{"formula": "4H-SiC", "sg": "P63mc", "case": "Mg on Si's site next to Si on C's site, on the hexagonal site of Si and the quasi-cubic site of C, net spin 1 μB at charge +1 and 0 μB at charge 0, in a metastable form at charge 0", "xc": "DD-r²SCAN", "remark": "it has rearranged away from the named sites; one charge is never the lowest (negative U); such values missed their lab check", "relaxation energy in charge state +1, from the equilibrium geometry of charge state 0 [eV]": 0.50, "Huang-Rhys parameter for charge state +1, from the relaxed geometry of charge state 0": 19, "effective mode energy in charge state +1, one-dimensional +1/0 configuration coordinate [meV]": 23, "relaxation energy in charge state 0, from the equilibrium geometry of charge state +1 [eV]": 0.76, "Huang-Rhys parameter for charge state 0, from the relaxed geometry of charge state +1": 29, "effective mode energy in charge state 0, one-dimensional +1/0 configuration coordinate [meV]": 24}
{"formula": "m-zirconium oxide", "case": "N substituting for O, O site, CN = 3 (Zr), d_avg = 2.09 Å, M = 0 μB (q = +3), 1 μB (q = +2), metastable at q = +2", "xc": "HISS", "remark": "one charge is never the lowest (negative U); the spin is unsure; a lower electronic state was found; such values missed their lab check", "relaxation energy in charge state +3, from the equilibrium geometry of charge state +2 [eV]": 2.26}
{"formula": "diamond cubic Si", "sg": "Fd-3m", "case": "interstitial Si, net spin 0 μB at charge +2 and 1 μB at charge +1", "xc": "DFT-r2SCAN", "remark": "one charge is never the lowest (negative U); such values missed their lab check", "relaxation energy in charge state +2, from the equilibrium geometry of charge state +1 [eV]": 0.35, "Huang-Rhys parameter for charge state +2, from the relaxed geometry of charge state +1": 17, "effective mode energy in charge state +2, one-dimensional +2/+1 configuration coordinate [meV]": 20, "effective mode energy in charge state +1, one-dimensional +2/+1 configuration coordinate [meV]": 18}
{"formula": "hexagonal lanthanum(III) oxide", "case": "Sb substituting for La, total magnetic moment 0 μB for q = 0 and 1 μB for q = -1", "xc": "DD-r²SCAN", "remark": "one charge is never the lowest (negative U); from an extrapolated curve; such values missed their lab check", "relaxation energy in charge state -1, from the equilibrium geometry of charge state 0 [eV]": 1.99, "Huang-Rhys parameter for charge state -1, from the relaxed geometry of charge state 0": 94}